InGaZnO<sub>4</sub> with an amorphous structure, Ga atom (bonded to 5 O; 3.57 Å from the defect) at interstitial H (charge -1; as H on metal; nearest metals Ga at 1.9 Å, In at 1.9 Å, Ga at 3.2 Å, Ga at 3.2 Å and Ga at 3.4 Å) / r²SCAN (remark: not checked against measurements; a learned potential made the glass; usually not the lowest form at this charge; includes a lasting rearrangement of the glass; without the cell's charged background, about 0.2 eV higher per unit of positive charge; with the core hole its sign may differ) / Ga 1s BE shift (initial state only) vs. mean Ga BE of the defect-free film -0.12 eV / Ga 1s BE shift (initial state only, same atom, defective minus pristine) -0.03 eV
amorphous indium-gallium oxide (2:1 In:Ga), Ga atom (bonded to 6 O; 3.47 Å from the defect) at interstitial H (charge -1; as H on metal; nearest metals In at 1.9 Å, Ga at 2.4 Å, In at 2.6 Å, Ga at 2.9 Å and In at 3.0 Å) / r²SCAN (remark: not checked against measurements; a learned potential made the glass; usually not the lowest form at this charge; without the cell's charged background, about 0.2 eV higher per unit of positive charge; with the core hole its sign may differ) / Ga 1s BE shift (initial state only) vs. mean Ga BE of the defect-free film -0.16 eV / Ga 1s BE shift (initial state only, same atom, defective minus pristine) -0.04 eV
Ga<sub>2</sub>O<sub>3</sub> with an amorphous structure, Ga atom (bonded to 5 O; 3.89 Å from the defect) at an O vacancy holding one H (charge +1; as H on metal; the missing O was bonded to 3 Ga; nearest metals Ga at 1.8 Å, Ga at 1.8 Å, Ga at 2.6 Å, Ga at 3.1 Å and Ga at 3.4 Å) / r²SCAN (remark: not checked against measurements; a learned potential made the glass; without the cell's charged background, about 0.2 eV higher per unit of positive charge; with the core hole its sign may differ) / Ga 1s BE shift (initial state only) vs. mean Ga BE of the defect-free film 0.04 eV / Ga 1s BE shift (initial state only, same atom, defective minus pristine) 0.14 eV
a-In–Ga–Zn–O with cation ratio In:Ga:Zn = 1:4:1, Ga atom (bonded to 4 O; 3.14 Å from the defect) at interstitial H (charge -1; as H on metal; nearest metals Ga at 1.6 Å, Ga at 1.7 Å, Ga at 2.9 Å, Ga at 3.1 Å and Ga at 3.2 Å) / r²SCAN (remark: not checked against measurements; a learned potential made the glass; usually not the lowest form at this charge; without the cell's charged background, about 0.2 eV higher per unit of positive charge; with the core hole its sign may differ) / Ga 1s BE shift (initial state only) vs. mean Ga BE of the defect-free film -0.37 eV / Ga 1s BE shift (initial state only, same atom, defective minus pristine) -0.74 eV
amorphous indium-gallium oxide (1:1 In:Ga), Ga atom (bonded to 4 O; 3.43 Å from the defect) at interstitial H (charge +1; as a hydroxyl; nearest metals Ga at 2.5 Å, Ga at 2.6 Å, In at 2.7 Å, In at 3.0 Å and In at 3.0 Å) / r²SCAN (remark: not checked against measurements; a learned potential made the glass; without the cell's charged background, about 0.2 eV higher per unit of positive charge; with the core hole its sign may differ) / Ga 1s BE shift (initial state only) vs. mean Ga BE of the defect-free film -0.20 eV / Ga 1s BE shift (initial state only, same atom, defective minus pristine) 0.08 eV
amorphous gallium-zinc oxide (1:1 Ga:Zn), Ga atom (bonded to 5 O; 2.83 Å from the defect) at an O vacancy holding one H (charge -1; as H on metal; the missing O was bonded to 2 Ga and 2 Zn; nearest metals Ga at 1.3 Å, Zn at 1.8 Å, Zn at 2.1 Å, Zn at 3.2 Å and Zn at 3.4 Å) / r²SCAN (remark: not checked against measurements; a learned potential made the glass; metals trap two of the electrons, and in HSE06 such forms are almost never as stable as charge +1; without the cell's charged background, about 0.2 eV higher per unit of positive charge; with the core hole its sign may differ) / Ga 1s BE shift (initial state only) vs. mean Ga BE of the defect-free film 0.30 eV / Ga 1s BE shift (initial state only, same atom, defective minus pristine) 0.16 eV
amorphous In-Ga-Zn oxide (In:Ga:Zn = 1:2:1), Ga atom (bonded to 5 O; 3.65 Å from the defect) at an O vacancy holding one H (charge -1; as H on metal; the missing O was bonded to 1 In, 2 Ga and 1 Zn; nearest metals Ga at 1.6 Å, In at 1.8 Å, Ga at 2.1 Å, Zn at 2.6 Å and Zn at 3.6 Å) / r²SCAN (remark: not checked against measurements; a learned potential made the glass; metals trap two of the electrons, and in HSE06 such forms are almost never as stable as charge +1; without the cell's charged background, about 0.2 eV higher per unit of positive charge; with the core hole its sign may differ) / Ga 1s BE shift (initial state only) vs. mean Ga BE of the defect-free film -0.39 eV / Ga 1s BE shift (initial state only, same atom, defective minus pristine) -0.18 eV
amorphous In-Ga oxide (In:Ga = 1:2), Ga atom (bonded to 5 O; 3.75 Å from the defect) at an O vacancy (charge +2; the missing O was bonded to 2 In and 1 Ga; nearest metals Ga at 2.1 Å, In at 2.4 Å, In at 2.7 Å, Ga at 3.0 Å and Ga at 3.4 Å) / r²SCAN (remark: not checked against measurements; a learned potential made the glass; without the cell's charged background, about 0.2 eV higher per unit of positive charge; with the core hole its sign may differ) / Ga 1s BE shift (initial state only) vs. mean Ga BE of the defect-free film 0.41 eV / Ga 1s BE shift (initial state only, same atom, defective minus pristine) 0.40 eV
a-In–Ga–Zn–O with cation ratio In:Ga:Zn = 1:3:2, Ga atom (bonded to 4 O; 3.57 Å from the defect) at interstitial H (charge -1; as H on metal; nearest metals Zn at 1.7 Å, Zn at 1.7 Å, Ga at 2.8 Å, Ga at 3.0 Å and Ga at 3.4 Å) / r²SCAN (remark: not checked against measurements; a learned potential made the glass; usually not the lowest form at this charge; without the cell's charged background, about 0.2 eV higher per unit of positive charge; with the core hole its sign may differ) / Ga 1s BE shift (initial state only) vs. mean Ga BE of the defect-free film 0.15 eV / Ga 1s BE shift (initial state only, same atom, defective minus pristine) 0.07 eV
amorphous In-Ga-Zn oxide (In:Ga:Zn = 10:1:1), Ga atom (bonded to 4 O; 2.85 Å from the defect) at interstitial H (charge -1; as a hydroxyl; nearest metals In at 2.5 Å, In at 2.8 Å, In at 2.8 Å, Ga at 2.8 Å and Zn at 2.9 Å) / r²SCAN (remark: not checked against measurements; a learned potential made the glass; it may ionize in a larger cell; metals trap two of the electrons, and in HSE06 such forms are almost never as stable as charge +1; includes a lasting rearrangement of the glass; without the cell's charged background, about 0.2 eV higher per unit of positive charge; with the core hole its sign may differ) / Ga 1s BE shift (initial state only) vs. mean Ga BE of the defect-free film -0.19 eV / Ga 1s BE shift (initial state only, same atom, defective minus pristine) -0.07 eV
amorphous In-Ga oxide (In:Ga = 1:5), Ga atom (bonded to 5 O; to 6 O without the defect; 3.44 Å from the defect) at interstitial H (charge -1; as H on metal; nearest metals Ga at 1.6 Å, Ga at 2.0 Å, Ga at 2.4 Å, In at 3.1 Å and Ga at 3.2 Å) / r²SCAN (remark: not checked against measurements; a learned potential made the glass; usually not the lowest form at this charge; without the cell's charged background, about 0.2 eV higher per unit of positive charge; with the core hole its sign may differ) / Ga 1s BE shift (initial state only) vs. mean Ga BE of the defect-free film -0.13 eV / Ga 1s BE shift (initial state only, same atom, defective minus pristine) 0.09 eV
a-In–Ga–Zn–O with cation ratio In:Ga:Zn = 1:1:4, Ga atom (bonded to 4 O; 3.35 Å from the defect) at an O vacancy holding one H (charge +1; as H on metal; the missing O was bonded to 4 Zn; nearest metals Zn at 1.9 Å, Zn at 2.1 Å, Zn at 2.4 Å, Zn at 2.8 Å and Zn at 2.9 Å) / r²SCAN (remark: not checked against measurements; a learned potential made the glass; without the cell's charged background, about 0.2 eV higher per unit of positive charge; with the core hole its sign may differ) / Ga 1s BE shift (initial state only) vs. mean Ga BE of the defect-free film -0.12 eV / Ga 1s BE shift (initial state only, same atom, defective minus pristine) 0.04 eV
a-In–Ga–Zn–O with cation ratio In:Ga:Zn = 2:1:1, Ga atom (with a share of the trapped electrons; neighbours O at 1.89, 1.93, 2.01 and 2.31 Å; nearest metal Zn at 2.73 Å; 1.78 Å from the defect) at an O vacancy (charge 0; the missing O was bonded to 1 In, 1 Ga and 2 Zn; nearest metals In at 1.5 Å, Ga at 1.8 Å, Zn at 1.8 Å, Zn at 2.8 Å and Ga at 3.7 Å) / r²SCAN (remark: not checked against measurements; a learned potential made the glass; with the core hole its sign may differ) / Ga 1s BE shift (initial state only) vs. mean Ga BE of the defect-free film 0.54 eV / Ga 1s BE shift (initial state only, same atom, defective minus pristine) 0.21 eV
a-In–Ga–Zn–O with cation ratio In:Ga:Zn = 5:1:6, Ga atom (neighbours O at 1.84, 1.85 and 1.87 Å; H at 1.64 Å; nearest metal Zn at 3.01 Å; 1.64 Å from the defect) at an O vacancy holding two H (charge +2; as one H on metal and a hydroxyl; the missing O was bonded to 1 In, 1 Ga and 1 Zn; nearest metals Zn at 1.7 Å, Ga at 2.0 Å, In at 2.8 Å, Zn at 3.3 Å and Zn at 3.3 Å) / r²SCAN (remark: not checked against measurements; a learned potential made the glass; without the cell's charged background, about 0.2 eV higher per unit of positive charge; with the core hole its sign may differ) / Ga 1s BE shift (initial state only) vs. mean Ga BE of the defect-free film 0.43 eV / Ga 1s BE shift (initial state only, same atom, defective minus pristine) 0.55 eV
amorphous Ga-Zn oxide (Ga:Zn = 2:1), Ga atom (bonded to 4 O; 3.14 Å from the defect) at an O vacancy holding two H (charge +2; as one H on metal and a hydroxyl; the missing O was bonded to 3 Ga; nearest metals Ga at 1.6 Å, Ga at 2.0 Å, Ga at 2.7 Å, Ga at 3.4 Å and Ga at 3.4 Å) / r²SCAN (remark: not checked against measurements; a learned potential made the glass; includes a lasting rearrangement of the glass; without the cell's charged background, about 0.2 eV higher per unit of positive charge; with the core hole its sign may differ) / Ga 1s BE shift (initial state only) vs. mean Ga BE of the defect-free film 0.12 eV / Ga 1s BE shift (initial state only, same atom, defective minus pristine) 0.16 eV
amorphous gallium-zinc oxide (1:2 Ga:Zn), Ga atom (bonded to 4 O; 3.10 Å from the defect) at interstitial H (charge -1; as a hydroxyl; nearest metals Ga at 2.4 Å, Zn at 2.5 Å, Zn at 2.5 Å, Zn at 2.6 Å and Zn at 3.0 Å) / r²SCAN (remark: not checked against measurements; a learned potential made the glass; it may ionize in a larger cell; metals trap two of the electrons, and in HSE06 such forms are almost never as stable as charge +1; without the cell's charged background, about 0.2 eV higher per unit of positive charge; with the core hole its sign may differ) / Ga 1s BE shift (initial state only) vs. mean Ga BE of the defect-free film 0.02 eV / Ga 1s BE shift (initial state only, same atom, defective minus pristine) -0.01 eV